crystal & case & functional & transition-state interatomic distance of the Al–Al bond made in the reaction [Å] & R(Al-H) in the transition-state geometry, new bond [Å] & transition-state interatomic distance of the Al–H bond broken in the reaction [Å] & lower bound on the imaginary vibrational wavenumber of the transition state [cm⁻¹] \\
\hline
AlN(0001) with adsorbed H & reaction AlCH3(g) + H* → AlH(CH3)* (insertion in a surface bond) at a surface Al atom, fractional H surface coverage 0.75, slab supercell with 1.00 nm² surface area per side & r²SCAN+rVV10 & 2.78 & 1.60 & 3.12 & 163 \\